| Crystal | System | Method | Remark | Result |
|---|---|---|---|---|
| fcc Cu(111) / Mo-terminated A15 Mo3Si(001) junction | listed bottom to top, common cell with 17:4 surface unit cells, peak strain 1.9%, successive crystals' close-packed directions rotated 7° | r2SCAN | this method missed its lab check; an idealized interface; a lower structure may exist | Wad (Mo₃Si on Cu) 3.56 J m-2 |
| the Al-terminated θ-CuAl2(110) / CsCl-type IrAl(110) junction | listed from the bottom up, matched at 5:8 surface cells, strained by up to 0.1%, each crystal's close-packed rows turned from the last one's by 22° | RPBE | the same calculation in r2SCAN missed its lab check; an idealized interface; a lower structure may exist | interfacial work of adhesion between the CuAl₂ underlayer and the IrAl overlayer 2.16 J m-2 |
| Mo-terminated A15 Mo3Si(001) / 7 atomic planes of N-terminated rock-salt TiN(111) / Mo-terminated A15 Mo3Si(001) junction | bottom → top, 3:10:3 surface cells, ε_max = 3.9%, close-packed rows ∥ | r2SCAN | this method missed its lab check; an idealized interface; a lower structure may exist | Wa, TiN/overlying Mo₃Si interface 3.71 J m-2 |
| hcp Ru(0001) / C2/m Al8Mo3(010) junction | listed bottom to top, common cell with 14:1 surface unit cells, peak strain 2.4%, successive crystals' close-packed directions rotated 9° | PBEsol | the same calculation in r2SCAN missed its lab check; an idealized interface | Wad (Al₈Mo₃ on Ru) 4.35 J m-2 |
| C40 TaSi2(0001) / 7 atomic planes of N-terminated rock-salt TiN(111) / C40 TaSi2(0001) junction | bottom-to-top order, 3:7:3 commensurate interface supercell (surface cells per layer), max. strain 3%, layer-to-layer twist of close-packed rows 17°, then 17° | RPBE | the same calculation in r2SCAN missed its lab check; an idealized interface | Wa, TiN/overlying TaSi₂ interface 2.13 J m-2 |
| coincidence interface of Si-terminated CoSi2(111) with N-terminated wurtzite AlN(000-1) | 9:13 surface unit cells, twist angle 13.9°, in-plane strain in AlN of 0.7% and 0.7% | r2SCAN | this method missed its lab check; an idealized interface; depends a little on the partner's thickness | adhesion energy 3.28 J m-2 |
| (111)-oriented fcc Ag/fcc Ir bimetallic interface | listed bottom to top, common cell with 12:13 surface unit cells, peak strain 1.3%, successive crystals' close-packed directions rotated 16° | PBEsol | the same calculation in r2SCAN missed its lab check; an idealized interface | work of adhesion of Ir on Ag 2.65 J m-2 |
| two-terminal structure with fcc Ir(111) leads joined by a bcc Mo(110) film of 7 atomic layers | stack listed bottom to top, 15:14:15 surface unit cells, maximum strain 1.4%, twist between close-packed rows of successive crystals 11° then 11°, leads aligned | PBEsol | the same calculation in r2SCAN missed its lab check; an idealized interface | work of adhesion Wad at the Mo/upper Ir interface 5.43 J m-2 |
| the hcp Ru(0001) / P-3m1 Pt2Al3(11-20) junction | listed from the bottom up, matched at 12:2 surface cells, strained by up to 2.1%, close-packed rows parallel | r2SCAN | this method missed its lab check; an idealized interface | Wad (Pt₂Al₃ on Ru) 3.51 J m-2 |
| coherent interface of Ir(111) with Ru(0001) | 1:1 coincidence cell, rotation angle 0°, Ru strained by 0.5% and 0.5% | r2SCAN | this method missed its lab check; an idealized interface | adhesion energy 5.48 J m-2 |
| bcc Mo(110) / bcc W(110) junction | listed from the bottom up, strained by up to 0.3%, each crystal's close-packed rows turned from the last one's by 32° | PBEsol | the same calculation in r2SCAN missed its lab check; an idealized interface | work of adhesion of W on Mo 5.51 J m-2 |
| bcc Mo(110)/C49 ZrSi₂(001) interface | listed bottom to top, common cell with 12:3 surface unit cells, peak strain 1.9%, successive crystals' close-packed directions rotated 17° | PBEsol | the same calculation in r2SCAN missed its lab check; an idealized interface | Wad (ZrSi₂ on Mo) 3.79 J m-2 |